First-principles data

## RbCuTiTe$_3$ in C222$_1$
hybrid DFT (HSE06) results
calculated smallest valence-to-conduction band separation at the same k-point: 1.66 eV

## sodium zinc orthosilicate in Pc
hybrid DFT (HSE06) results
calculated smallest valence-to-conduction band separation at the same k-point: 5.30 eV

## Cs$_3$CuPdS$_4$ in Cmcm
hybrid DFT (HSE06) results
calculated smallest valence-to-conduction band separation at the same k-point: 1.47 eV

## zinc aluminate spinel
hybrid DFT (HSE06) results
calculated smallest valence-to-conduction band separation at the same k-point: 5.98 eV
density: 4.62 g/cc
energy relative to competing phases: -70 meV per atom
measured: density = 4.6 g/cm³ (gahnite, cubic spinel, mineral, specific gravity)

## Mg$_3$CdTa$_2$O$_9$ in P3c1
DFT (r2SCAN) results
calculated smallest valence-to-conduction band separation at the same k-point: 4.62 eV

## PbI2 in C2/m
hybrid DFT (HSE06) results
calculated smallest valence-to-conduction band separation at the same k-point: 2.99 eV
measured: PbI2 (P-3m1): band gap = 2.4 eV (approximate)

## lutetium carbodiimide in R-3c
hybrid DFT (HSE06) results
calculated smallest valence-to-conduction band separation at the same k-point: 5.50 eV

## ZnMoO4·H2O in P-1
hybrid DFT (HSE06) results
calculated smallest valence-to-conduction band separation at the same k-point: 5.30 eV

## AgYS$_2$ in I4$_1$md
hybrid DFT (HSE06) results
calculated smallest valence-to-conduction band separation at the same k-point: 3.15 eV

## LuAgTe2 in I41/amd
hybrid DFT (HSE06) results
calculated smallest valence-to-conduction band separation at the same k-point: 1.85 eV

## Li$_2$SeO$_4$·H$_2$O in P2$_1$
hybrid DFT (HSE06) results
calculated smallest valence-to-conduction band separation at the same k-point: 6.44 eV

## NbO$_2$(ClO$_2$) in P2$_1$
r²SCAN+rVV10 results
calculated smallest valence-to-conduction band separation at the same k-point: 2.68 eV